DFT results

| formula | symmetry | case | functional | remark | result |
|---|---|---|---|---|---|
| Au3 In2 | P-3m1 | (10-10) surface plane, terminated by half a plane of Au over AuIn | r²SCAN | - | outer atoms move out from slab middle (Au) -0.36 Å |
| garnet-type Ca3Zn3Te2O12 | - | substitutional Li impurity at the Ca site (Li_Ca) | r2SCAN with HSE06 band edges | further charges may be stable | zero phonon line (electron capture at charge 0) 2.97 eV; relaxation energy (electron capture at charge 0) 1.10 eV; mean phonon energy (electron capture at charge 0) 55 meV; lower bound on the Huang Rhys factor (electron capture at charge 0) 20.1; classical barrier to nonradiative capture (electron capture at charge 0) 0.80 eV; emission peak if radiative (electron capture at charge 0) 1.87 eV |